Simulation summary

With DFT-r2SCAN, we obtain for La$_{3}$Mg$_{2}$Sn$_{4}$ (C2/m) (remark: metallic, and in good metals electrons carry most of the heat) a bulk modulus divided by modulus of rigidity of 1.75, a longitudinal speed of sound of 4.01 km s⁻¹, a transverse elastic wave velocity v$_{t}$ of 2.28 km s⁻¹, an average sound speed v$_{avg}$ of 2.54 km s⁻¹, a Debye characteristic temperature of 246 K and a κ$_{ph}$,min of 0.51 W/mK.